Simulation summary

[PET-MAD, anharmonic (SCPH) (on a structure that the potential relaxed and DFT didn't)] CsAgI₂ in I-4m2, temperature: 300: static ω_min in the supercell (SCPH, ML potential, T = 300 K) = 14 cm-1, static ω of the softest cell-doubling phonon (T = 300 K, SCPH, ML potential) = 21 cm-1, static frequency of the lowest Γ-point optical phonon, if polar, at 300 K from SCPH with a machine-learned potential = 35 cm-1, anharmonicity measure σ^A at 300 K (SCPH, MLIP) = 0.43, SCPH phonon free energy at 300 K using a machine learning interatomic potential = -103.0 meV per atom, temperature above which the structure is dynamically stable by SCPH with a machine-learning interatomic potential = 0.0 K
[PET-MAD, anharmonic (SCPH), on a structure that the potential relaxed and DFT didn't] ilmenite silver metaantimonate in R-3, temperature: 300: static ω_min in the supercell (SCPH, ML potential, T = 300 K) = -10 cm-1, static ω of the softest cell-doubling phonon (T = 300 K, SCPH, ML potential) = -10 cm-1, anharmonicity measure σ^A at 300 K (SCPH, MLIP) = 0.23, temperature above which the structure is dynamically stable by SCPH with a machine-learning interatomic potential = 740 K